tetragonal ScZrP<sub>2</sub> (No. 123) was studied in r2SCAN meta-GGA, where its a-axis lattice constant equals 3.748 Å, its lattice parameter c equals 5.293 Å, its crystallographic density D<sub>x</sub> equals 4.425 g/cm^3 and its mean nearest-neighbour distance equals 2.647 Å. Within r2SCAN meta-GGA, rhombohedral ordered In<sub>0.4</sub>Al<sub>0.6</sub>As<sub>0.6</sub>P<sub>0.4</sub> (No. 160) (+1% (0001) biaxial strain) is found to have a mean atomic volume of 24.3 Å³/atom.